Simulation summary

With PBEsol, we obtain for a neutral Se-on-Te antisite in Ge3SSeTe [Cm] (24-atom cell, from the pure elements) a formation energy E$_{f}$ of -0.3 eV.
Calculations on the K1 Ni2 Se2 (100) surface [I4/mmm] (5.8 Å thick) with r2SCAN yield an average distance from each atom to its closest neighbor of 2.476 angstrom, a slab thickness between the outermost nuclei of 4.410 angstrom and a minimum interatomic distance of 2.220 angstrom.
Calculations on a two-dimensional crystal of ordered MoTe$_{1.5}$S$_{0.5}$ [Cm] (number of layers: 2) with rVV10 (remark: doubtful) yield an IP of 5.3 eV.
With HSEsol, we obtain for the (0001) surface plane of quartz (silicon(IV) oxide) [P3$_{1}$21] (7.3 Å thick) a conduction band minimum below the vacuum level of 4.5 eV. When SiO2 (amorphous) is measured, the electron affinity is 0.9 eV (298 K).